First-principles data

missing O atom with N added, near the boundary of amorphous Al₂O₃ on amorphous InGaZn₄O₇, in the amorphous InGaZn₄O₇, 2.2 Å away from interface 1
functional: DFT-r2SCAN
remark: one site in one model; a lower structure may be missing; not checked against measurements
passivation reaction energy (negative if exothermic) exchanging atoms with N2 molecules (Fermi level at mid-gap of amorphous InGaZn4O7): 1.11 eV
passivation reaction energy (negative if exothermic) from NH3, releasing 3/2 H2 (Fermi level at mid-gap of amorphous InGaZn4O7): 2.10 eV

missing O atom with N added, near the boundary of amorphous HfO₂ on amorphous In₂O₃, in the amorphous In₂O₃, 1.3 Å away from interface 1
functional: DFT-r2SCAN
remark: one site in one model; a nearby site is lower; a lower state of another sort isn't counted; a lower structure may be missing; includes a wider rearrangement of the stack; an unsure charge correction; not checked against measurements
passivation reaction energy (negative if exothermic) exchanging atoms with N2 molecules (Fermi level at mid-gap of amorphous In2O3): 0.34 eV
passivation reaction energy (negative if exothermic) from NH3, releasing 3/2 H2 (Fermi level at mid-gap of amorphous In2O3): 1.33 eV

missing O atom with N added, near the boundary of amorphous HfO₂ on amorphous InGa₃Zn₂O₈, in the amorphous InGa₃Zn₂O₈, 2.5 Å away from interface 1
functional: DFT-HSE06
remark: one site in one model; includes a wider rearrangement of the stack; a lower structure may be missing; its depth differs with its charge; not checked against measurements
passivation reaction energy (negative if exothermic) exchanging atoms with N2 molecules (Fermi level at mid-gap of amorphous InGa3Zn2O8): 0.39 eV
passivation reaction energy (negative if exothermic) from NH3, releasing 3/2 H2 (Fermi level at mid-gap of amorphous InGa3Zn2O8): 1.50 eV

missing O atom with N added, near the boundary of amorphous HfO₂ on amorphous InGaZn₄O₇, in the amorphous InGaZn₄O₇, 6.7 Å away from interface 1
functional: HISS
remark: one site in one model; a lower structure may be missing; includes a wider rearrangement of the stack; not checked against measurements
passivation reaction energy (negative if exothermic) exchanging atoms with N2 molecules (Fermi level at mid-gap of amorphous InGaZn4O7): 3.37 eV
passivation reaction energy (negative if exothermic) from NH3, releasing 3/2 H2 (Fermi level at mid-gap of amorphous InGaZn4O7): 4.59 eV

missing O atom with N added, near the boundary of amorphous Al₂O₃ on amorphous In₃GaZn₂O₈, in the amorphous Al₂O₃, 0.4 Å away from interface 1
functional: HISS
remark: one site in one model; a lower structure may be missing; not checked against measurements
passivation reaction energy (negative if exothermic) exchanging atoms with N2 molecules (Fermi level at mid-gap of amorphous In3GaZn2O8): 4.12 eV
passivation reaction energy (negative if exothermic) from NH3, releasing 3/2 H2 (Fermi level at mid-gap of amorphous In3GaZn2O8): 5.35 eV

V_O + N near the interface of a-SiO₂ on a-InGaZnO₄ (model 2), in the amorphous InGaZnO₄, 1.3 Å away from interface 2
functional: DFT-HSE06
remark: one site in one model; a lower structure may be missing; includes a wider rearrangement of the stack; not checked against measurements
passivation reaction energy (negative if exothermic) exchanging atoms with N2 molecules (Fermi level at mid-gap of amorphous InGaZnO4): 2.02 eV
passivation reaction energy (negative if exothermic) from NH3, releasing 3/2 H2 (Fermi level at mid-gap of amorphous InGaZnO4): 3.13 eV

missing O atom with N added, near the boundary of amorphous Al₂O₃ on amorphous InGa₃Zn₂O₈, in the amorphous Al₂O₃, 1.2 Å away from interface 1
functional: DFT-HSE06
remark: one site in one model; a nearby site is lower; a lower state of another sort isn't counted; includes a wider rearrangement of the stack; a lower structure may be missing; not checked against measurements
passivation reaction energy (negative if exothermic) exchanging atoms with N2 molecules (Fermi level at mid-gap of amorphous InGa3Zn2O8): 2.62 eV
passivation reaction energy (negative if exothermic) from NH3, releasing 3/2 H2 (Fermi level at mid-gap of amorphous InGa3Zn2O8): 3.74 eV

O vacancy–N complex near the amorphous Al₂O₃/bixbyite In₂O₃(001) interface, in the amorphous Al₂O₃, 1.9 Å away from interface 1
functional: DFT-r2SCAN
remark: one site in one model; includes a wider rearrangement of the stack; a lower structure may be missing; not checked against measurements
passivation reaction energy (negative if exothermic) exchanging atoms with N2 molecules (Fermi level at mid-gap of bixbyite In2O3): 3.86 eV
passivation reaction energy (negative if exothermic) from NH3, releasing 3/2 H2 (Fermi level at mid-gap of bixbyite In2O3): 4.85 eV

missing O atom with N added, near the boundary of amorphous Al₂O₃ on amorphous InGaZnO₄, in the amorphous InGaZnO₄, 2.5 Å away from interface 2
functional: DFT-r2SCAN
remark: one site in one model; a nearby site is lower; a lower state of another sort isn't counted; a lower structure may be missing; includes a wider rearrangement of the stack; not checked against measurements
passivation reaction energy (negative if exothermic) exchanging atoms with N2 molecules (Fermi level at mid-gap of amorphous InGaZnO4): 0.80 eV
passivation reaction energy (negative if exothermic) from NH3, releasing 3/2 H2 (Fermi level at mid-gap of amorphous InGaZnO4): 1.79 eV